First-principles data

PET-OMat-S (machine-learned potential) gives C2GaHf4In (C2/m) a transverse sound velocity v_t of the polycrystalline aggregate of 2.846 km/s and a Debye characteristic temperature from elastic data of 363.7 K.

r2SCAN predicts that a (100) slab of AuY (about 11 Å thick, with Pd for the outermost Au) has a WF of 3.43 eV.

HSEsol+SOC gives a (100)-oriented AsAuO4 surface (I-4) (15.1 Å film) a calculated direct band gap of 3.356 eV.

PBEsol gives a tantalum dopant on a niobium site (next to 2 Mo, 4 Nb and 2 W) in Mo4Nb2W (Fmm2) (25% Ta) an electronic density of states near the Fermi level (within about 0.4 eV) of 0.588 states/eV per atom.

PET-OMAD-S (machine-learned potential) predicts that Ag4CdGe2S7 (Cc) has a heat of formation of -0.30 eV atom⁻¹.

vdW-DF gives a neutral Ag-on-Sn antisite in Ag3SnSe3 (R-3) (28-atom cell, from the pure elements) (remark: doubtful: it includes the strain energy of another functional's geometry) an E_f of 0.49 eV.

PBEsol gives the (100) surface of Sr2Mn3As2O2 (I4/mmm) (5.8 Å film) a WF of 3.14 eV.

r2SCAN+rVV10 gives a (101)-oriented CaZn5Zr4 surface (P4/mmm) (6.6 Å film) an electronic density of states near the Fermi level (within about 0.2 eV) of 1.053 states/eV per atom.

HSE06 predicts that a (001)-oriented B19 PtV surface (4.7 Å film) has an electronic density of states near the Fermi level (within about 0.2 eV) of 0.933 states/eV per atom.

HSE06 predicts that a (100)-oriented ordered ZrIn0.5Al0.5 surface (I4/mmm) (6.5 Å film) has a WF of 3.86 eV.

r2SCAN predicts that a (001)-oriented BaGePt surface (P213) (13.5 Å film) has a mean nearest-neighbour (NN) spacing of 2.652 Å, a distance between the top and bottom atomic planes of the slab of 12.06 Å and a smallest interatomic separation of 2.383 Å.

PET-OMat-S (machine-learned potential) gives a manganese dopant on a cobalt site in CoSi2Ta2 (C2/m) (1 in 6) a substitution energy of 0.42 eV.

HSE06 predicts that a (010)-oriented AsRhS surface (Pca21) (5.8 Å film) has a calculated direct band gap of 0.878 eV.

LDA gives Ge substituting for Pb in K2PbSeTe (P-1) (1 in 6) a calculated max. energy gap near E_F of 0.958 eV and a calculated electronic gap between occupied and empty levels of 0.958 eV.

SevenNet-l3i5 (machine-learned potential) gives neutral interstitial platinum in Pt4Sr3Zn4 (I-42m) (33-atom cell, from the pure elements) an E_f of -0.11 eV.

r2SCAN gives a (100)-oriented AgAlCd2S4 surface (I-42m) (8.6 Å film) a surface energy of 0.71 J/m2.